{"compound": "wurtzite AlN", "space_group": "P63mc", "system": "Li on Al's site next to Ti on Al's site, charge -2, spin 1/2, about Cs symmetry, nucleus: N with 3 Al at 1.86 to 1.87 Å and 1 Ti at 2.16 Å, 2.16 Å from the atom with the most spin", "method": "HSE", "isotropic part of the nitrogen-14 hyperfine tensor [MHz]": -3.04, "¹⁴N anisotropic hyperfine constant b (A∥ = a + 2b) [MHz]": 1.03, "¹⁴N quadrupole coupling constant e²qQ/h [MHz]": 0.19, "quadrupole asymmetry parameter": 0.39, "integrated spin magnetization in the atom's Voronoi volume [electrons]": 0.026, "Ns↑ − Ns↓ in the atom's PAW sphere [electrons]": -0.001}
{"compound": "h-BN", "space_group": "P63/mmc", "system": "N on B's site next to a vacancy of B, at the measured lattice, charge -2, spin 1/2, about C1 symmetry, nucleus: N with 1 N at 1.29 Å and 1 B at 1.43 Å, 1.29 Å from the atom with the most spin", "method": "r2SCAN on HSE06 geometries", "remark": "in a test radical the isotropic part was over 25% off the all-electron value", "isotropic part of the nitrogen-14 hyperfine tensor [MHz]": 12.9, "¹⁴N anisotropic hyperfine constant b (A∥ = a + 2b) [MHz]": 14.3}
{"compound": "wurtzite GaN", "space_group": "P63mc", "system": "interstitial Ir, charge +2, spin 1/2, about Cs symmetry, nucleus: N with 4 Ga at 1.89 to 1.95 Å, 4.05 Å from the atom with the most spin", "method": "PBEsol on HSE06 geometries", "remark": "this charge is never the stable one", "isotropic part of the nitrogen-14 hyperfine tensor [MHz]": 7.51, "¹⁴N anisotropic hyperfine constant b (A∥ = a + 2b) [MHz]": 2.67, "¹⁴N quadrupole coupling constant e²qQ/h [MHz]": 0.52, "integrated spin magnetization in the atom's Voronoi volume [electrons]": 0.052}
{"compound": "ZrSiO4", "space_group": "I4_1/amd, No. 141", "system": "N-for-O substitution, charge +2, spin 1/2, about C1 symmetry, nucleus: N with 1 O at 1.40 Å, 1 Si at 1.83 Å and 1 Zr at 2.21 Å, part of the defect and with the most spin", "method": "r2SCAN on HSE06 geometries", "remark": "a lower, rearranged state exists; in a test radical the isotropic part was over 25% off the all-electron value", "isotropic part of the nitrogen-14 hyperfine tensor [MHz]": 63.7, "¹⁴N anisotropic hyperfine constant b (A∥ = a + 2b) [MHz]": 42.1}